| formula | symmetry | case | functional | remark | result |
|---|---|---|---|---|---|
| Ag3SbO4 | R3c | - | DFT-PBEsol | - | density of states within about 0.4 eV of the Fermi energy 0.404 states/eV per atom |
| BiSn₂MgAs | Cmc2₁ | - | TASK | - | density of states within about 0.4 eV of the Fermi energy 0.268 states/eV per atom |
| AlB2-type VB2 | P6/mmm | - | DFT (LDA) | - | density of states within about 0.4 eV of the Fermi energy 0.384 states/eV per atom |
| MoW₂VSi₈ | Cmmm | - | DFT (r2SCAN) | - | density of states within about 0.4 eV of the Fermi energy 0.235 states/eV per atom |
| Si₄GeC₃ | P4̄3m | - | AM05 | - | density of states within about 0.4 eV of the Fermi energy 0.198 states/eV per atom; energy of mixing ΔE_mix (reference states: SiC and SiGe, both in space group F4̄3m) 404.0 meV per atom |
| GaIrFeTi | F4̄3m | - | SOGGA | - | density of states within about 0.4 eV of the Fermi energy 0.346 states/eV per atom |
| In₂SrBaO₆ | Fm3̄m | - | DFT (r2SCAN) | - | density of states within about 0.4 eV of the Fermi energy 0.809 states/eV per atom; ω_max(Γ) of the simulation cell 684.8 cm^-1 |
| ScY₃S₄ | Pm3̄m | - | revTPSS | - | density of states within about 0.4 eV of the Fermi energy 0.473 states/eV per atom; energy of mixing ΔE_mix (reference states: ScS and YS, both in space group Fm3̄m) 26.37 meV per atom |
| ZrTi5N6 | P4/mmm | - | vdW-DF3-opt1 | - | density of states within about 0.4 eV of the Fermi energy 0.408 states/eV per atom |
| Al₃InBa | F222 | - | DFT (r2SCAN) | doubtful | density of states within about 0.4 eV of the Fermi energy 0.256 states/eV per atom |
| Pt₂CuNi₃ | C2/m | - | DFT-PBEsol | - | density of states within about 0.4 eV of the Fermi energy 1.357 states/eV per atom; spin polarization ratio near the Fermi energy -44.52 %; shear modulus (VRH average) 85.84 GPa; polycrystalline Young's modulus (Hill) 229.3 GPa; ω_max(Γ) of the simulation cell 266.4 cm^-1; largest single-site spin moment (m_max) 0.664 μ_B |
| In₆Au₂AgNi₃ | R3̄ | under biaxial strain of +3% in the (0001) plane | DFT (r2SCAN) | - | density of states within about 0.4 eV of the Fermi energy 0.454 states/eV per atom; ΔE vs. the undeformed cell 16.06 meV per atom; mean in-plane stress (negative in compression) 4.144 GPa |
| YHfB4 | P6/mmm | 1 + 1 superlattice | DFT-PBEsol | - | density of states within about 0.4 eV of the Fermi energy 0.226 states/eV per atom; shear modulus (VRH average) 207.9 GPa; polycrystalline Young's modulus (Hill) 470.4 GPa; C11 505.8 GPa; C12 47.89 GPa; C13 101.3 GPa |
| Sc₃SiSe₂ | Immm | - | mBEEF | - | density of states within about 0.4 eV of the Fermi energy 0.354 states/eV per atom |
| GaIr₂Ca₂Si | P4mm | - | DFT (r2SCAN) | - | density of states within about 0.4 eV of the Fermi energy 0.389 states/eV per atom |
| AgZn₃Mg₂Sr₂Si₄ | Cm | - | DFT-PBEsol | - | density of states within about 0.4 eV of the Fermi energy 0.262 states/eV per atom; energy of mixing ΔE_mix (reference states: SrMgAg₂Si₂ and SrMgZn₂Si₂, both in space group P3̄m1) -1.781 meV per atom |